At the r²SCAN level, BiRbSTe (R3m) shows a static k value of 42.
According to GGA-PBEsol, AlAsB2P2 (I-4m2) (remark: doubtful) has a static k value of 11.
At the GGA-PBEsol level, O12Sc5WY (P1) (+2% biaxial strain in the (001) plane, other dimensions held) shows a static k value of 36.
According to GGA-PBEsol, lanthanum copper oxytelluride (P4/nmm) (remark: doubtful) has a static k value of 20.
According to r²SCAN, CdGaInSe2Te2 (C2) (at 4 GPa) has a static k value of 11.
According to GGA-PBEsol, O6PbSeSr (P312) has a static k value of 13.
At the r2SCAN+D3(BJ) level, AsBaBiO6 (P312) (on the lattice of SrBiAsO6) shows a static k value of 12.
According to GGA-PBEsol, BaI6Rb2Sr (R3) has a static k value of 6.
At the r²SCAN level, C3Ca2 (Pnnm) shows a static k value of 11.
At the GGA-PBEsol level, As2BaGeO8 (C2/m) (-3% biaxial strain in the (001) plane) shows a static k value of 11.
At the r²SCAN level, Cd3Mg2SeTe4 (I-4m2) (at 1 GPa) shows a static k value of 9.
At the r²SCAN level, Li6PO5I (F-43m) shows a static k value of 8.
At the r2SCAN+D3(BJ)-ATM level, calcium orthostannate (Pbam) (at 12 GPa) shows a static k value of 10.
At the r²SCAN level, AsB5Bi2P2 (C2) shows a static k value of 12.
According to GGA-PBEsol, Ruddlesden-Popper Ba2SnO4 (I4/mmm) (+2% uniaxial strain along [110], other dimensions held) has a static k value of 22.
According to GGA-PBEsol, CdZnGeSe4 (I-4) (remark: doubtful) has a static k value of 12.